α-cristobalite SiO2(101) with 4.9 single silanols per nm², reaction O-Sn(NMe2)3* + H → O-Sn(NMe2)2* + HNMe2 (ligand's removal by a hydrogen atom; following O-H* + Sn(NMe2)4 → O-Sn(NMe2)3* + HNMe2; the grafted Sn is bonded to one O of the surface), 1.63 nm² cell / RPBE//r2SCAN+rVV10 (remark: not checked against measurements; a barrierless path may exist; a lower path may exist) / transition-state energy relative to the separated reactants: 0.09 eV / reverse barrier from the adsorbed products: 2.59 eV
a-Al2O3 (7.2 OH/nm²), reaction [C5HF6O2]* + Mo(CO)6 → [C5HF6O2]Mo(CO)5* + CO at a full inhibitor layer of hexafluoroacetylacetone (enol) (bound by Hhfac + OH* → C5HO2F6* + H2O; 2.7 per nm²), less one molecule per cell,, 1.11 nm² surface unit cell / rev-vdW-DF2//r2SCAN+rVV10 (remark: not checked against measurements; one patch of a glass that a learned potential made; the slab has a lower form) / transition-state energy relative to the separated reactants: 1.53 eV / activation barrier relative to the adsorbed state: 1.88 eV / adsorbed-product state energy with respect to the isolated reactants: 1.36 eV / reaction energy including product desorption, relative to the separated reactants: 1.37 eV